Compound; Space group; Case; Theory; Energy of hydrolysis to H2S [eV per H₂O]
Tm3S4; Cmmm; anion: S; r2SCAN+rVV10; -2.49